thenardite-type silver sulfate
functional: revPBE+D3
calculated minimum direct energy gap: 1.55 eV